DFT results

TlMo₆Te₈ (space group R3̄) / PBEsol / formation energy -0.21 eV/atom
In2AlP2As (space group P3m1), -3% biaxial strain in the (0001) plane / r2SCAN / electron effective mass 0.11 m_e
ZnGeO₂ (space group P4/nmm) / rev-vdW-DF2 / volume 13.6 Å³/atom
ordered WSe₁.₅Te₀.₅ (space group Imm2) / PBE+D3(BJ) / longest distance from Se to its first shell of neighbours 2.548 Å
Al₂YLaO₆ (space group R32), -3% [0001] uniaxial strain / PBE / energy relative to the unstrained cell 10.81 meV/atom / uniaxial stress, positive in tension -10.59 GPa
Nb₂ZrCN₂ (space group I4/mmm), ε_biax = +3% in the (110) plane / MACE-MPA-0 (machine-learned potential) / energy relative to the unstrained cell 34.74 meV/atom / mean in-plane stress, positive in tension 14.71 GPa
VScC₂ (space group R3̄m), ε_biax = -0.75% in the (0001) plane / PET-MAD-S 1.6 (machine-learned potential) / energy relative to the unstrained cell 1.826 meV/atom / mean in-plane stress, positive in tension -3.750 GPa
HgPbTe₂ (space group P3m1) / vdW-DF-cx / hole mass (harmonic mean over directions) 0.435 m_e